DFT results

[vdW-DF2] Pb2HfRuO6 (C2/m): DOS near E_F (about ±0.2 eV) = 0.349 states/eV per atom, DOS spin polarization near E_F = -98.98 %, largest local magnetic moment (spin contribution) = 1.331 μB
[DFT-PBEsol] ordered Ga0.8Al0.2As (I-4), ε_biax = -2.4% in the (001) plane: ε_⊥ (normal to the (001) plane) = 2.254 %